Computed values

Task: estimate the r2SCAN result for the (11-20) face of Na3YCl6 (sodium yttrium chloride) (space group R-3, No. 148) (14.1 Å thick).
Answer: E_vac − E_VBM 7.34 eV